First-principles data

| crystal | case | method | remark | result |
|---|---|---|---|---|
| SiHI2 adsorbed on Si-terminated IrSi(011) (axes b < a < c) precovered with 4.4 PF3 per nm² | slab cell with a surface area of 1.57 nm² | optB88-vdW//rev-vdW-DF2 | the same calculation in rev-vdW-DF2 missed its lab check on clean surfaces; an adsorbed state may be short-lived | E_form (ref. HI(g), SiH4(g), H2(g)) -1.43 eV; shift in adsorption energy vs. the clean surface (positive if weaker) 1.95 eV |
| interstitial O near the interface of amorphous HfO2 on amorphous InGaZn4O7 | 1.0 Å into the amorphous InGaZn4O7 from interface 2, bonded to 2 O at charge +2, bonded to 2 Hf + 1 Zn at charge -2, Fermi level at the VBM of amorphous InGaZn4O7, against O2 molecules | HISS | one site in one model; includes a wider rearrangement of the stack; not converged with the cell's size; its depth differs with its charge; not checked against measurements | formation energy for a defect charge of -2 5.67 eV |